First-principles data

formula & symmetry & case & theory & remark & result \\
\hline
amorphous InGaZnO4 of low density (4.75 g/cm³) & - & O atom (bonded to 1 In, 1 Ga and 2 Zn at 1.83 to 2.42 Å), defect-free, quenched sample 7 & r2SCAN with semicore states & such values missed their lab check; a learned potential made the glass & oxygen-17 quadrupolar coupling C_Q -3.25 MHz \\
diamond cubic Si & Fd-3m & interstitial Au, net spin 0 μB at charge +1 and 1 μB at charge 0 & DFT-r2SCAN & one charge is never the lowest (negative U); other motions may carry the capture; one vibration describes it poorly; from an extrapolated curve; such barriers missed their lab check, and real ones can be far lower & Marcus-theory energy barrier to hole capture, initial charge 0 0.45 eV \\
monoclinic ZrO$_2$ & - & C on the Zr site (C$_\text{Zr}$), neutral, C relaxed off-center, resembling a vacancy-interstitial pair & DFT-HSE06 & - & closest C···O contact distance among O atoms adjacent to C or to its site before relaxation 1.25 Å; radial force constant for the shortest C–O contact (counting O atoms neighbouring C or its unrelaxed site) 40.8 eV/Å²; 2nd shortest C–O distance, counting neighbors of C and of its unrelaxed position 1.28 Å; C–O bond-stretching force constant k (2nd closest O among the neighbours of C and of its original site) 39.4 eV/Å²; interatomic distance from C to its 3rd nearest O among the neighbours of C and of its original site 1.33 Å; stretching constant k(C–O) for the 3rd nearest O among atoms neighboring C or its starting site 31.6 eV/Å² \\
isolated neutral Na–La diatomic system & - & lowest state found, impact parameter b = 0, vs. E$_{cm}$ & scalar-relativistic ωB97M-V & not checked against measurements & minimum internuclear distance at a collision energy of 1000 eV 0.524 Å; minimum internuclear distance at a collision energy of 3000 eV 0.352 Å \\
amorphous HfO$_2$ with a surface OH density of 6.7 nm⁻² & - & band of the O-H stretch of OH bonded to two Hf (the highest in wavenumber of 3 such; one mode per cell), simulation cell of 1.2 nm² & rev-vdW-DF2 & such values missed their lab check in r2SCAN+rVV10; one small patch, and a learned potential made the glass & vibrational frequency in the harmonic approximation 3725 1/cm \\
an adlayer of dmbd on Ru(10-11) & - & 0.93 nm² cell, dmbd: 2,3-dimethylbutadiene & RPBE//rev-vdW-DF2 & not checked against measurements; a forced packing, past saturation & average adsorption energy per adsorbate at a coverage of 4.3 nm⁻² (negative if bound) 1.22 eV \\
gas-phase negative ion formation via e⁻ + GeF$_2$ → GeF + F⁻ & - & - & PBE0-D3(BJ)//ωB97X-D3(BJ) & not checked against measurements & minimum energy thermochemically required for the reaction at 0 K 2.28 eV \\
Al-doped antipolar orthorhombic Pbca ZrO$_2$ with 6.25% Al on the cation sites and 1.56% charge-compensating O vacancies on the O sites & - & epitaxially strained to the (001) plane of the polar phase at +1% biaxial strain, in its own lowest-energy orientation, single Zr$_{30}$Al$_2$O$_{63}$ SQS & r2SCAN+rVV10 & not checked against measurements & energy above the polar Pca2_1 film 8.1 meV per formula unit \\
electron-attachment-induced PF$_3$ loss from gas-phase Cr(PF$_3$)$_3$ giving Cr(PF$_3$)$_2$⁻ & - & - & ωB97M-V//ωB97X-D3(BJ) & not checked against measurements; a ground state's spin is unsure & minimum energy thermochemically required for the reaction at 0 K -0.38 eV \\
bixbyite In2O3 & Ia-3 & interstitial F next to interstitial H, charge 0, C1 symmetry, local vibrational mode: the 2nd highest of 6, a bend or wag of H across its bond to O & PBEsol at r2SCAN's lattice & - & vibrational frequency in the harmonic approximation 950 1/cm \\
surface reaction cyclo[CH(SiCl$_2$)CHCHCHCH]* → cyclo[CH(SiCl)CHCHCHCH]* + Cl* on a C54-TiSi$_2$(111) surface terminated by Si & - & - & RPBE//rev-vdW-DF2 & not checked against measurements & ΔE$_{rxn}$ (species adsorbed separately) 0.00 eV \\
reaction Re(OH)$_4$(g) → Re(OH)$_3$(g) + OH(g) & - & - & ωB97M-V//ωB97X-D3(BJ) & not checked against measurements & bond dissociation energy at 0 K 3.37 eV \\
gaseous FeI(CO)3 & - & name: tricarbonyliodoiron & r2SCAN-D4//ωB97X-D3(BJ) & a ground state's spin is unsure & electronic energy difference E(quartet) − E(doublet) 0.40 eV \\
gaseous AlCl3(NHMe2)⁻ & - & doublet, anion of: trichloro(dimethylamine)aluminium & ωB97X-D3(BJ) & the ion is at best metastable & highest Hirshfeld-partitioned spin population at a single Cl center 0.13; Hirshfeld spin population on the dimethylamine ligand 0.03 \\
the gas-phase dissociative electron attachment e⁻ + HNEt2 → CH3CH2NHCH2⁻ + CH3 & - & parent molecule: diethylamine & r2SCAN-D4//ωB97X-D3(BJ) & not checked against measurements & minimum energy thermochemically required for the reaction at 0 K 3.63 eV \\
elementary step Me-amd_ads + H$_2$O_ads → HMe-amd_ads + OH_ads on the (111) facet of Rh & - & HMe-amd: N,N'-dimethylacetamidine, Me-amd: N,N'-dimethylacetamidinate & harmonic transition-state theory on RPBE//rev-vdW-DF2 & - & log10 of the site-normalized forward rate constant in s⁻¹ at unit coverages, 200 °C 3.7; log10 of the site-normalized forward rate constant in s⁻¹ at unit coverages, 300 °C 4.7; log10 of the site-normalized forward rate constant in s⁻¹ at unit coverages, 400 °C 5.5; log10 of the reverse rate constant in s⁻¹ at 300 °C, per site at unit coverages 13.0 \\
N on O's site with added F near the interface of amorphous SiO2 on amorphous InGaZnO4 (model 2) & - & 6.4 Å into the amorphous InGaZnO4 from interface 1 & TASK & one site in one model; a metastable level in HSE06; the glass itself may hold the carrier; includes a wider rearrangement of the stack; an unsure charge correction; the same calculation in HSE06 missed its lab check & defect level (+3/+2) above E$_V$ of a-InGaZnO$_4$ 1.61 eV \\
gas-phase dissociative electron attachment e⁻ + TiCl2(OEt) → TiCl(OEt)⁻ + Cl & - & - & CCSD(T)//ωB97X-D3(BJ) & not checked against measurements & minimum energy thermochemically required for the reaction at 0 K 3.89 eV \\
aqueous cleavage of the Si-O bond of Si(CH2SiH3)(OH)2-OSiH3 (a cluster model of a low-k film or a silane's monolayer) by H3PO4 & - & 3 additional explicit H₂O, etchant at 1 mol L⁻¹, alternative pathway (associative) rather than the lowest found & LC-ωPBE-D3(BJ)/SMD//B3LYP-D4 & this method missed its lab check & maximum Gibbs energy rise from the reactants or any minimum to a later transition state at 25 °C 82.2 kJ/mol \\
TiBr4 adsorbed on bare Mo(110) & - & coverage 0.89 per nm², reacted: split into TiBr2 (on Mo) and 2 × Br (on Mo), 2 Br-Ti bonds opened & vdW-DF2 & the same calculation in r2SCAN+rVV10 missed its lab check; other products may be lower & reactive adsorption energy from the gas (negative if exothermic) -2.83 eV \\
GaAs & F-43m & in shear on (001) along [110], other stresses relaxed & DFT-r2SCAN & - & deformation energy (21% strain in shear) 172.9 meV per atom; deformation energy (24.5% strain in shear) 227.1 meV per atom; deformation energy (28% strain in shear) 283.8 meV per atom; deformation energy (31.5% strain in shear) 340.4 meV per atom; deformation energy (35% strain in shear) 386.7 meV per atom \\
the gas-phase dissociation CrO2Cl(NH2) → CrO2(NH2) + Cl & - & - & r2SCAN-D4//ωB97X-D3(BJ) & not checked against measurements; the double hybrid and the other functionals disagree & bond dissociation energy at 0 K 3.48 eV \\
tetragonal (P42/nmc) ZrO$_2$ co-doped with 6.25 at.% Lu and 6.25 at.% Ta (cation basis) & - & 0 GPa, Zr$_{28}$Lu$_2$Ta$_2$O$_{64}$ quasirandom supercell, single configuration & r2SCAN+rVV10 & not checked against measurements & polycrystalline bulk modulus in the Hill approximation 186 GPa; shear modulus G (VRH) 67 GPa \\
fluorinated rutile SnO2(110), with 9.3 F per nm² & - & reaction Sn* + 4 F* + HCl(g) → Sn vacancy + SnF3Cl(g) + HF(g) at a top Sn atom (originally bonded to 5 O and 1 F), 1.29 nm² cell & ωB97M-V//r2SCAN+rVV10 & r2SCAN+rVV10 missed its lab check on which materials etch; sensitive to the slab's thickness & overall energy of reaction per atom etched 5.54 eV \\
wet-etch step in which aqueous HF$_2$⁻ cleaves the Si-Si dimer bond of SiF-Si on the H-capped nine-atom Si(100) cage representing silicon & - & 3 additional explicit water molecules, 1 M etchant, associative mechanism & PBE0-D3(BJ)/SMD//B3LYP-D4 & this method missed its lab check & maximum Gibbs energy rise from the reactants or any minimum to a later transition state at 25 °C 67.7 kJ/mol; base-10 logarithm of the per-bond Eyring rate in s⁻¹ at 25 °C and an etchant concentration of 1 mol L⁻¹ 0.9 \\
isolated neutral Ti–Br diatomic system & - & lowest state found, impact parameter b = 0, vs. E$_{cm}$ & scalar-relativistic PBE0 & not checked against measurements & minimum internuclear distance at a collision energy of 1000 eV 0.546 Å; minimum internuclear distance at a collision energy of 3000 eV 0.3806 Å \\
Me-amd* + SiH* formation from SiHN(C(CH$_3$)(NCH$_3$))(CH$_3$)* on a (111)-oriented Ir surface & - & Me-amd: N,N'-dimethylacetamidinate & harmonic transition-state theory on r2SCAN+rVV10//rev-vdW-DF2 & the same calculation in rev-vdW-DF2 missed its lab check on barriers & log10 of the forward rate coefficient in s⁻¹ at 200 °C 10.6; log10 of the forward rate coefficient in s⁻¹ at 300 °C 11.0; log10 of the forward rate coefficient in s⁻¹ at 400 °C 11.4; log10 of the reverse rate constant in s⁻¹ at 300 °C, per site at unit coverages 7.4 \\
a free-standing (100) film of 8 cation layers cut from α-PbO2-type (Pbcn) GeO2 & - & indexed on a 4.3 × 5.3 × 4.8 Å cell, bare & r2SCAN+rVV10 & not checked against measurements & average bond length in cation layer 1 from the surface (averaged over both surfaces) 1.836 Å; average bond length in cation layer 2 from the surface (averaged over both surfaces) 1.885 Å; average bond length in cation layer 3 from the surface (averaged over both surfaces) 1.891 Å; average bond length in cation layer 4 from the surface (averaged over both surfaces) 1.890 Å \\
aqueous cleavage of the Si-N bond of Si(OH)2-NH in the ring Si(OH)2NH(SiH2NH)3 (a cluster model of silicon nitride) by HF with H3O⁺ & - & microsolvated by 3 additional H2O, c(preassociated etchant) = 1 mol/L, associative path & r2SCAN-D4/SMD//B3LYP-D4 & this method missed its lab check & Gibbs free energy of the reactant complex relative to the separated reactants at 25 °C 9.1 kJ/mol; first transition-state free energy with respect to infinitely separated reactants (silicon–fluorine bond formation and hydrogen transfer, 25 °C) 25.8 kJ/mol; Gibbs free energy of the intermediate (adduct) relative to the separated reactants at 25 °C -7.3 kJ/mol; free energy of the second transition state (Si–N bond breaking) relative to the isolated reactants at 25 °C 1.0 kJ/mol; relative free energy of the product complex (PC) at 25 °C, with the sum of the isolated reactants set to zero -69.4 kJ/mol \\
dissociation of gaseous MoHF$_3$⁺ into MoHF$_2$ and F⁺ & - & - & ωB97M-V//ωB97X-D3(BJ) & not checked against measurements & energy change on dissociation at 0 K 13.04 eV \\
organosilicate glass (SiCOH) with two methyl groups to three Si (modelled as Si27C18O45H54) & - & reaction Si-O + CH3OH → Si-OCH3 + H-O of one molecule with one Si-O bond, at the bond with the lowest transition state found & r2SCAN+rVV10 & barely checked against measurements; the glass is a bond-switching model; probably about 0.2 eV too low, to judge by coupled cluster on molecules & activation energy relative to the molecule's lowest-energy state next to the bond 1.28 eV \\
interstitial H in amorphous In-Ga-Zn oxide (In:Ga:Zn = 4:1:1) & - & - & DFT-HSE06 & a learned potential made the glass; not checked against measurements; only 5 of 28 sites gave a value; in r2SCAN it would probably ionise first at most sites; a larger cell would probably lower r2SCAN's barrier at most sites & inter-site standard deviation of the lowest single-step barrier, metal-bound H to hydroxyl, charge -1 0.50 eV \\